Simulation summary

aqueous acid attack by H$_3$O⁺ on cluster-modeled low-k organosilicate (Si(CH$_3$)$_3$-CH$_3$) with hydrolytic Si-C bond rupture, 3 further explicit waters, etchant at 1 mol/L, dissociative path by ωB97M-V/C-PCM//B3LYP-D4 (remark: this method missed its lab check; probably too high, as the hydronium must stay beside the bond) -> overall free-energy barrier ΔG‡ (25 °C, largest climb from the reactants or any earlier minimum) 158.6 kJ mol⁻¹, log₁₀(k$_{TST}$/s⁻¹) per bond (25 °C, [etchant] = 1 M) -15.0
the aqueous cleavage of the Si-Si bond of SiF-Si under the dimer of a nine-atom cage cut from Si(100) and capped with H (a cluster model of silicon) by water, 3 further explicit waters, in pure water, direct path with no adduct by LC-ωPBE-D3(BJ)/SMD//B3LYP-D4 (remark: this method missed its lab check; a structure keeps a stray imaginary mode; the vibrations don't confirm a saddle; a lower path may exist) -> overall free-energy barrier ΔG‡ (25 °C, largest climb from the reactants or any earlier minimum) 111.3 kJ mol⁻¹, log10 of the per-bond transition state theory rate in s⁻¹ at 25 °C in pure H2O -6.7
aqueous cleavage of the Si-N bond of Si(NH2)2-NH in the ring Si(NH2)2NH(SiH2NH)2 (a cluster model of silicon nitride) by HF with H3O⁺, 3 further explicit waters, etchant at 1 mol/L, its parts already together, associative path by ωB97M-V/C-PCM//B3LYP-D4 (remark: this method missed its lab check; probably overstates the barrier, as another protonated group would leave first; another path, with a much lower barrier, may be taken instead; ωB97M-V's Si-N barriers are far below those from measured etch rates) -> overall free-energy barrier ΔG‡ (25 °C, largest climb from the reactants or any earlier minimum) 32.2 kJ mol⁻¹, decadic logarithm of the Eyring–Polanyi rate per bond in s⁻¹ at 25 °C with the pre-formed etchant complex at 1 mol dm⁻³ 7.2
Ge-N cleavage by aqueous HF$_2$⁻ etchant on surface-oxidized Ge nitride (surface cluster model Ge(OH)$_3$-NHGe(OH)$_3$), 3 further explicit waters, etchant at 1 mol/L, an alternative to the lowest path found, associative path by LC-ωPBE-D3(BJ)/SMD//B3LYP-D4 (remark: this method missed its lab check) -> overall free-energy barrier ΔG‡ (25 °C, largest climb from the reactants or any earlier minimum) 35.6 kJ mol⁻¹
Ge–Ge bond scission by HF$_2$⁻ in water for the germanium model cluster Ge(GeH$_3$)F$_2$–GeH$_3$, 3 further explicit waters, etchant at 1 mol/L, associative path by PBE0-D3(BJ)/SMD//B3LYP-D4 (remark: this method missed its lab check; the vibrations don't confirm a saddle; B3LYP-D4 and ωB97M-V disagree, so the saddle may be misplaced; ωB97M-V's barriers for Ge and SiGe are far above those from measured etch rates) -> overall free-energy barrier ΔG‡ (25 °C, largest climb from the reactants or any earlier minimum) 138.9 kJ mol⁻¹, log₁₀(k$_{TST}$/s⁻¹) per bond (25 °C, [etchant] = 1 M) -11.5
Ge–O bond cleavage in Ge(GeH$_3$)$_3$–OH (germanium cluster model) by HF in aqueous solution, 3 further explicit waters, etchant at 1 mol/L, direct path with no adduct by ωB97M-V/SMD//B3LYP-D4 (remark: this method missed its lab check) -> overall free-energy barrier ΔG‡ (25 °C, largest climb from the reactants or any earlier minimum) 74.5 kJ mol⁻¹, log₁₀(k$_{TST}$/s⁻¹) per bond (25 °C, [etchant] = 1 M) -0.3, log_10 of the per-bond second-order Eyring rate constant (M⁻¹ s⁻¹) at 25 °C in the dilute limit -0.3
wet-etch step in which NH$_3$ in water breaks the Si-Ge bond of the SiGe cluster model Si(GeH$_3$)(OH)$_2$-GeH$_3$, 3 further explicit waters, etchant at 1 mol/L, associative path by r2SCAN-D4/SMD//B3LYP-D4 (remark: this method missed its lab check; ωB97M-V's barriers for Ge and SiGe are far above those from measured etch rates) -> overall free-energy barrier ΔG‡ (25 °C, largest climb from the reactants or any earlier minimum) 68.3 kJ mol⁻¹, log₁₀(k$_{TST}$/s⁻¹) per bond (25 °C, [etchant] = 1 M) 0.8
HF-induced Si–C bond rupture in Si(OH)$_3$-CH$_2$CH$_2$SiH$_3$ (a molecular model of SiC or SiCO) in aqueous media, 3 further explicit waters, etchant at 1 mol/L, associative path by ωB97M-V/SMD//B3LYP-D4 (remark: this method missed its lab check) -> overall free-energy barrier ΔG‡ (25 °C, largest climb from the reactants or any earlier minimum) 163.0 kJ mol⁻¹, log₁₀(k$_{TST}$/s⁻¹) per bond (25 °C, [etchant] = 1 M) -15.8, log_10 of the per-bond second-order Eyring rate constant (M⁻¹ s⁻¹) at 25 °C in the dilute limit -15.8